Computed values

LAK ΔSCF on r2SCAN geometries predicts that a Zn atom (neighbours O at 1.88, 1.97, 1.98 and 2.10 Å; nearest metal Ga at 2.86 Å) in amorphous phase of In-Ga-Zn-O with 1:4:1 cation stoichiometry (pristine, quenched model 3) (remark: not checked against measurements; a learned potential made the glass) has a Zn 2p XPS binding energy shift vs. the mean over Zn atoms in the defect-free film of -0.13 eV.
HSE06 ΔSCF on r2SCAN geometries gives a Zn atom (neighbours O at 1.83, 1.86 and 1.97 Å; nearest metal Zn at 2.91 Å; 2.24 Å from the defect) at an O vacancy (charge +2; the missing O was bonded to 1 In and 3 Zn; nearest metals Zn at 2.2 Å, Zn at 2.4 Å, Zn at 2.4 Å, In at 2.6 Å and Zn at 3.1 Å) in amorphous InZnO_x (In/Zn = 1/3) (remark: not checked against measurements; a learned potential made the glass; without the cell's charged background, about 0.2 eV higher per unit of positive charge) a Zn 2p XPS binding energy shift vs. the mean over Zn atoms in the defect-free film of 0.76 eV.
HSE06 ΔSCF on r2SCAN geometries gives a Zn atom (with a share of the trapped electrons; neighbours O at 1.95, 2.02 and 2.03 Å; nearest metal Ga at 2.53 Å; 1.72 Å from the defect) at an O vacancy (charge 0; the missing O was bonded to 1 Ga and 3 Zn; nearest metals Ga at 1.6 Å, Zn at 1.7 Å, Zn at 1.9 Å, Zn at 2.4 Å and Zn at 3.4 Å) in amorphous In-Ga-Zn oxide (In:Ga:Zn = 2:1:3) (remark: not checked against measurements; a learned potential made the glass) a Zn 2p XPS binding energy shift vs. the mean over Zn atoms in the defect-free film of -0.15 eV.
LAK ΔSCF on r2SCAN geometries gives a metal with a share of the trapped electrons at interstitial H (charge -1; with two electrons trapped on metals) in amorphous phase of In-Ga-Zn-O with 5:1:3 cation stoichiometry (remark: not checked against measurements; a learned potential made the glass; without the cell's charged background, about 0.2 eV higher per unit of positive charge; most sites may ionize in a larger cell; most sites include a lasting rearrangement of the glass; most sites are probably less stable than at charge +1) a Zn 2p core-level shift (CLS) averaged over 7 Zn sites and referenced to the mean Zn binding energy in the defect-free film of -0.09 eV, a ΔE_B(Zn 2p) relative to the Zn average in the defect-free film (minimum of 7 Zn sites) of -0.18 eV and an E_b(Zn 2p, highest of 7 Zn sites) − E_b(Zn 2p, defect-free film mean) of 0.08 eV.
LAK ΔSCF on r2SCAN geometries gives a Zn atom (with a share of the trapped electrons; neighbours O at 1.98, 2.01 and 2.10 Å; nearest metal Ga at 2.50 Å; 1.64 Å from the defect) at an O vacancy with one H 2.2 Å away (charge -1; as H on metal; the missing O was bonded to 1 Ga and 2 Zn; the metals nearest to the vacant site are Zn at 1.6 Å, Ga at 1.7 Å, Zn at 1.7 Å, Zn at 2.7 Å and Zn at 3.3 Å) in a-InGaZnO₄ (remark: not checked against measurements; a learned potential made the glass; it may ionize in a larger cell; metals trap two of the electrons, and in HSE06 such forms are almost never as stable as charge +1; without the cell's charged background, about 0.2 eV higher per unit of positive charge) a Zn 2p XPS binding energy shift vs. the mean over Zn atoms in the defect-free film of 0.08 eV.
HSE06 ΔSCF on r2SCAN geometries predicts that a Zn atom (neighbours O at 1.86 and 1.86 Å; H at 1.58 Å; nearest metal Zn at 2.99 Å; 1.58 Å from the defect) at an O vacancy holding one H (charge +1; as H on metal; the missing O was bonded to 1 Ga and 3 Zn; nearest metals Zn at 1.7 Å, Zn at 2.1 Å, Ga at 2.7 Å, Zn at 2.7 Å and Ga at 3.5 Å) in amorphous phase of In-Ga-Zn-O with 1:3:6 cation stoichiometry (remark: not checked against measurements; a learned potential made the glass; without the cell's charged background, about 0.2 eV higher per unit of positive charge) has a Zn 2p XPS binding energy shift vs. the mean over Zn atoms in the defect-free film of 0.69 eV.